DFT results

Formula	Space group	System	Method	Result
Ca2Rh3Pd	R-3m, rhombohedral	-	vdW-DF-cx	electronic DOS in a window of about ±0.2 eV centered on the Fermi energy 0.898 states/eV per atom
Ti3MnFe2	P4/mmm, tetragonal	at 2 GPa	LDA	electronic DOS in a window of about ±0.2 eV centered on the Fermi energy 0.756 states/eV per atom; largest atomic spin magnetic moment 0.001 μ_B
NbRu3	I4/mmm, tetragonal	on the lattice of NbAl3	PBEsol	electronic DOS in a window of about ±0.2 eV centered on the Fermi energy 1.281 states/eV per atom; ⟨vF⟩ 3.749 10⁵ m/s; Drude ħω_p (rms average over x, y and z) 6.414 eV; intraband plasma frequency ωp (E ∥ ab) 5.988 eV; Drude plasma energy ħω_p along the c axis 7.190 eV; direction-averaged ρλ 5.513 10⁻¹⁶ Ω m²
ordered Hf0.5Ti0.5Au	P4mm, tetragonal	-0.75% biaxial strain in the (001) plane	PBEsol	electronic DOS in a window of about ±0.2 eV centered on the Fermi energy 0.514 states/eV per atom; ⟨vF⟩ 4.411 10⁵ m/s; E_strained − E_unstrained 1.161 meV per atom; mean in-plane stress σ∥ (positive = tensile) -1.498 GPa
Zn2SnPbSb4	I-4, tetragonal	-	r2SCAN+SOC	electronic DOS in a window of about ±0.2 eV centered on the Fermi energy 0.057 states/eV per atom
Au2Ga2S3Se	P3m1, trigonal	at 3 GPa	r2SCAN+rVV10	electronic DOS in a window of about ±0.2 eV centered on the Fermi energy 0.303 states/eV per atom
MgLaZn2Cd	I-4m2, tetragonal	on the lattice of MgLaZn2In	r2SCAN	electronic DOS in a window of about ±0.2 eV centered on the Fermi energy 0.785 states/eV per atom; Drude ħω_p (rms average over x, y and z) 4.867 eV; intraband plasma frequency ωp (E ∥ ab) 5.008 eV; Drude plasma energy ħω_p along the c axis 4.573 eV; direction-averaged ρλ 11.23 10⁻¹⁶ Ω m²; product of resistivity and electron mean free path in the ab plane 10.26 10⁻¹⁶ Ω m²
AlBNP	Pmm2, orthorhombic	-	rSCAN	electronic DOS in a window of about ±0.2 eV centered on the Fermi energy 0.152 states/eV per atom; ⟨vF⟩ 8.884 10⁵ m/s